Computed values

Q: What does HSE06 give for substitutional rhodium on the silicon site in β-Si3N4 (net magnetization 1 μB (q = -2), 0 μB (q = -3), metastable geometry for q = -2) (remark: one charge is never the lowest (negative U); the spin is unsure)?
A: The mass-weighted atomic displacement between the relaxed -2 and -3 charge states is 8.75 amu^½ Å and the largest shift in atomic position between the relaxed -2 and -3 charge states is 1.17 Å.

Q: What does r2SCAN + T-matrix and Boltzmann transport give for substitutional sulfur on the oxygen site in α-Al2O3 (space group R-3c) (charge state 0, defect concentration 1×10²⁰ cm⁻³, orientational average) (remark: this method missed its lab check)?
A: The lattice thermal conductivity at 300 K with a boundary scattering length of 20 nm is 11.4 W/m·K, the lattice thermal conductivity at 300 K with a boundary scattering length of 100 nm is 18.7 W/m·K and the lattice thermal conductivity at 300 K with a boundary scattering length of 1000 nm is 28.0 W/m·K.

Q: What does harmonic transition-state theory on r2SCAN+rVV10//rev-vdW-DF2 give for scission of surface-bound CH3CH into surface-bound CH3 and CH on Ru(10-15) (remark: the same calculation in rev-vdW-DF2 missed its lab check on barriers)?
A: The log10 of the forward rate constant in s⁻¹ at 200 °C is 3.6, the log10 of the forward rate constant in s⁻¹ at 300 °C is 5.2, the log10 of the forward rate constant in s⁻¹ at 400 °C is 6.4 and the log10 of the reverse rate constant in s⁻¹ at 300 °C, per site at unit coverages is -2.2.

Task: estimate the ωB97M-V//ωB97X-D3(BJ) result for gaseous Hf(NH2)2 (name: diamidohafnium) (remark: not checked against measurements; more diffuse functions might bind the anion more).
Answer: vertical detachment energy (VDE) of the anion 0.14 eV

Q: What does LAK on r2SCAN geometries give for a Zn atom (bonded to 5 O at 1.94 to 2.40 Å) in a-InGaZnO4 (undefected host, quenched structure no. 1) (remark: such values missed their lab check; a learned potential made the glass)?
A: The nuclear quadrupole coupling constant C_Q of ⁶⁷Zn is -17.4 MHz.

Q: What does RPBE at r2SCAN's lattice give for Nb on Hf's site next to interstitial N in monoclinic HfO2 (space group P21/c) (charge +2, C1 symmetry)?
A: The mean N–O distance (defect N to 2 O neighbours) is 1.472 Å.

Q: What does HSE06 give for a gallium substitutional neighboring iron in an interstitial position in diamond cubic Si (space group Fd-3m) (charge 0, spin 3/2, about C3v symmetry, nucleus: Si with 4 Si at 2.34 to 2.39 Å and 1 Fe at 2.45 Å, 2.45 Å from the atom with the most spin, mean of 3 alike) (remark: the isotropic part lacks core polarization)?
A: The ²⁹Si principal hyperfine coupling constant (smallest in magnitude) is -0.21 MHz, the intermediate-magnitude principal value of the ²⁹Si hyperfine tensor is -3.00 MHz and the ²⁹Si principal hyperfine coupling constant of largest magnitude is -3.36 MHz.

Task: estimate the ωB97M-V//ωB97X-D3(BJ) result for H + WCl6 → HCl + WCl5 (abstraction, gas phase) (remark: this method missed its lab check on transition metals' reaction enthalpies; strong spin-orbit coupling is left out).
Answer: ΔH of reaction at 298 K -240.3 kJ/mol, ΔG_r at 1 bar and 100 °C -263.9 kJ/mol, ΔG_r at 1 bar and 200 °C -269.8 kJ/mol, ΔG_r at 1 bar and 300 °C -275.3 kJ/mol and ΔG_r at 1 bar and 400 °C -280.6 kJ/mol

Q: What does r2SCAN ΔSCF on r2SCAN+rVV10 geometries give for a Cl atom (in Cl2HOSi; bonded to Si; one of 2 alike) of the adsorbed product of the step O-SiCl3* + H2O → O-SiCl2(OH)* + HCl (earlier: SiCl4 binds at O-H and loses Cl as HCl) on amorphous SiO2 with a surface OH density of 4.1 nm⁻² (surface concentration Γ = 0.69 nm⁻²) (remark: its lab check passed, but had no case like this; one small patch, and a learned potential made the glass; the surface is metastable, as it has a lower form; the product may have lower forms)?
A: The BE(Cl 2p3/2) relative to E_vac of the surface prior to adsorption (single-line experimental calibration) is 205.92 eV.

Q: What does r2SCAN+rVV10//rev-vdW-DF2 give for MoF6* dissociation to MoF5* + F* at the (321) surface of molybdenum (remark: the same calculation in rev-vdW-DF2 missed its lab check; it probably has a faster way to split; no saddle, as the path falls straight to the products; a reactant or product has no intact minimum; further bonds break past the saddle)?
A: The E_max of the proposed path vs. gas-phase reactant is -4.10 eV.

Q: What does r2SCAN give for an O atom (bonded to 1 In, 1 Ga and 1 Zn; 2.99 Å from the defect) at interstitial H (charge +1; as a hydroxyl; nearest metals Ga at 2.4 Å, Ga at 2.4 Å, Ga at 2.7 Å, Ga at 2.8 Å and Ga at 3.2 Å) in amorphous oxide with a metal composition of In:Ga:Zn = 1:2:1 (remark: such values missed their lab check; a learned potential made the glass; includes a lasting rearrangement of the glass)?
A: The ¹⁷O NMR quadrupolar coupling parameter C_Q is 5.67 MHz and the EFG tensor asymmetry is 0.19.